Formula	Space group	Theory	Result
KNaAl2Si2 (potassium sodium aluminum silicide)	P4mm	SevenNet-0 (machine-learned potential)	C44 12.53 GPa; VRH Poisson's ratio 0.253; longitudinal sound velocity vl (polycrystalline) 4.446 km s⁻¹; S-wave velocity of the polycrystalline material 2.558 km s⁻¹; elastic Debye temperature θD 293.1 K
Mg3SnTe4 (magnesium tin telluride)	P4/mmm	PET-OMat-S (machine-learned potential)	C44 22.74 GPa; VRH Poisson's ratio 0.242; longitudinal sound velocity vl (polycrystalline) 3.983 km s⁻¹; S-wave velocity of the polycrystalline material 2.322 km s⁻¹; elastic Debye temperature θD 251.4 K
MgBi2HfO6 (magnesium bismuth hafnium oxide)	R3	SevenNet-0 (machine-learned potential)	C44 38.67 GPa; VRH Poisson's ratio 0.292; longitudinal sound velocity vl (polycrystalline) 4.030 km s⁻¹; S-wave velocity of the polycrystalline material 2.186 km s⁻¹; elastic Debye temperature θD 302.9 K
In6AlP7 (indium aluminum phosphide)	I-4m2	PET-MAD-S 1.6 (machine-learned potential)	C44 43.43 GPa; VRH Poisson's ratio 0.292; Vickers hardness HV from an empirical formula 4.855 GPa; longitudinal sound velocity vl (polycrystalline) 4.963 km s⁻¹; S-wave velocity of the polycrystalline material 2.691 km s⁻¹; elastic Debye temperature θD 306.1 K
PtZnAg2 intermetallic	P4mm	MACE-MPA-0 (machine-learned potential)	C44 49.70 GPa; VRH Poisson's ratio 0.349; longitudinal sound velocity vl (polycrystalline) 3.493 km s⁻¹; S-wave velocity of the polycrystalline material 1.683 km s⁻¹; elastic Debye temperature θD 221.8 K
Sr2NiCuSb2 (strontium nickel copper antimonide)	P-6m2	MACE-MPA-0 (machine-learned potential)	C44 28.86 GPa; VRH Poisson's ratio 0.251; longitudinal sound velocity vl (polycrystalline) 3.902 km s⁻¹; S-wave velocity of the polycrystalline material 2.249 km s⁻¹; elastic Debye temperature θD 251.1 K
TiIrBi intermetallic	F-43m	WC	C44 46.21 GPa; VRH Poisson's ratio 0.357; longitudinal sound velocity vl (polycrystalline) 4.186 km s⁻¹; S-wave velocity of the polycrystalline material 1.976 km s⁻¹; elastic Debye temperature θD 242.7 K
MgHg3S2Se2	R3m	MACE-MPA-0 (machine-learned potential)	C44 11.89 GPa; VRH Poisson's ratio 0.358; longitudinal sound velocity vl (polycrystalline) 3.168 km s⁻¹; S-wave velocity of the polycrystalline material 1.488 km s⁻¹; elastic Debye temperature θD 164.1 K
ScRhIr2 intermetallic	P4/mmm	SevenNet-0 (machine-learned potential)	C44 65.16 GPa; VRH Poisson's ratio 0.386; longitudinal sound velocity vl (polycrystalline) 4.271 km s⁻¹; S-wave velocity of the polycrystalline material 1.842 km s⁻¹; elastic Debye temperature θD 249.3 K
Sr2CdO3	P-3m1	PET-OMAD-S (machine-learned potential)	C44 48.92 GPa; VRH Poisson's ratio 0.311; longitudinal sound velocity vl (polycrystalline) 5.291 km s⁻¹; S-wave velocity of the polycrystalline material 2.769 km s⁻¹; elastic Debye temperature θD 371.5 K
CuAl3As2Se2	P-4m2	PET-OMat-S (machine-learned potential)	C44 44.24 GPa; VRH Poisson's ratio 0.278; longitudinal sound velocity vl (polycrystalline) 5.189 km s⁻¹; S-wave velocity of the polycrystalline material 2.878 km s⁻¹; elastic Debye temperature θD 336.4 K
YAu4CuGa2	P4/mmm	PET-OMAD-S (machine-learned potential)	C44 26.75 GPa; VRH Poisson's ratio 0.410; longitudinal sound velocity vl (polycrystalline) 3.253 km s⁻¹; S-wave velocity of the polycrystalline material 1.269 km s⁻¹; elastic Debye temperature θD 165.6 K